Computed values

[HSE06] cristobalite-like GeSe2 in I-42d, #122, Al interstitial (remark: this charge state isn't settled): minimum Al–Se interatomic distance in charge state -3 = 2.30 Å